According to PBEsol, the band of the Si-N stretch of N bonded to two C and Si (mixed with the symmetric N-C stretch of CH3 bonded to N; one mode per cell) at the reacting site after the step HfCp(NMe2)3 → Hf(C5H5)(NMe2)2* + NMe2* on bare Si(100), with buckled dimers (p(2×2)) (1.2 nm² cell) (remark: the product may have lower forms) has a mean length of the stretching bonds of 1.762 Å.

At the r²SCAN ΔSCF on r²SCAN+rVV10 geometries level, a surface Ge atom (bonded to 2 Ge, and to N of the adsorbate; 0.7 Å below the adsorbate-free surface's top heavy atom) beside reacted NH (inserted into a surface Ge-Ge bond) on clean Ge(100)-p(2×2) with buckled dimers (areal coverage of 0.78 per square nanometer) (remark: a 3p hole stands in for the 3d one; other products may be lower; less sure, as electrons probably drifted into a level that the hole pulls down) shows a core-level Ge 3d5/2 binding energy (from the vacuum level of the adsorbate-free surface, calibrated to one measured line) of 34.31 eV, a core-level Ge 3d5/2 binding-energy shift (relative to the substrate's own line) of 0.51 eV and a final-state (screening) part of the Ge 3d5/2 shift (relative to the substrate's own line) of -0.04 eV.

At the r²SCAN+rVV10 level, the band of the rock of SH2 bonded to Zn (mixed with the wag of SH2 bonded to Zn; the lower in wavenumber of 2 such; 2 modes per cell) at the reacting site before the step S-H* + HfCl4 → S-HfCl3* + HCl on sphalerite-type ZnS(110) with a 2:1 mix of molecular and dissociated (SH + H) H₂S, totaling one molecule per surface Zn (1.2 nm² surface cell) shows a harmonic wavenumber of the band's lowest mode of 586 cm-1 and a harmonic wavenumber of the band's highest mode of 596 cm-1.

According to r²SCAN+rVV10//rev-vdW-DF2, the reaction Al(CH3)* → Al* + CH3* on Al/Rh-terminated RhAl(110) precovered with 4.0 Cl per nm² (supercell area of 1.01 nm²) (remark: the same calculation in rev-vdW-DF2 missed its lab check on clean surfaces' barriers; the barrier may be too high, as the path starts above the reactants' lowest state) has an activation barrier from the adsorbed reactant of 1.98 eV and an energy of the transition state less that on the clean surface, both relative to the gas of 0.64 eV.

According to DD-r²SCAN, Ti on Hf's site next to interstitial Li in monoclinic HfO2 in P21/c (net spin 1 μB at charge +2 and 0 μB at charge +1) (remark: the same atoms are lower as another defect; such values missed their lab check) has an effective phonon energy (charge +2, along the +2/+1 configuration coordinate) of 30 meV, a relaxation energy (charge +1, from the geometry of charge +2) of 1.35 eV, a Huang Rhys factor (charge +1, from the geometry of charge +2) of 38, an effective phonon energy (charge +1, along the +2/+1 configuration coordinate) of 31 meV and an emission width at 0 K (electron capture at charge +2) of 0.55 eV.

At the rev-vdW-DF2 level, the reaction MoH2(Cp)* → MoH(Cp)* + H* on Si-terminated Mo5Si3(110) (remark: this method puts whole depositions too far uphill) shows a reaction energy (each species adsorbed separately) of -0.32 eV.

At the PBEsol ΔSCF on r²SCAN+rVV10 geometries level, a surface Ni atom (bonded to 5 Si, and to Cl of the adsorbate; 0.2 Å above the adsorbate-free surface's top heavy atom) beside reacted WCl5 (split into Cl4W (on Ni and Si) and Cl (on Si)) on bare NiSi(010), in the setting Pnma, whose b is the shortest axis (coverage 0.89 per nm²) (remark: its lab check passed, but had no case like this; the thin slab distorts; the surface is metastable, as it has a lower form; its calibration, in a metal, may not carry over; other products may be lower) shows a core-level Ni 2p3/2 binding energy (from the Fermi level, calibrated to one measured line) of 852.56 eV.

According to optB88-vdW//rev-vdW-DF2, the surface reaction HCHO* → CH₂* + O* over Ru(0001) at a chd coverage of 1.9 per nm² (1.59 nm² cell, chd: 1,3-cyclohexadiene) (remark: the same calculation in rev-vdW-DF2 missed its lab check on clean surfaces' barriers; the clean surface's cell may differ in width) has an energy of the transition state less that on the clean surface, both relative to the gas of 0.03 eV.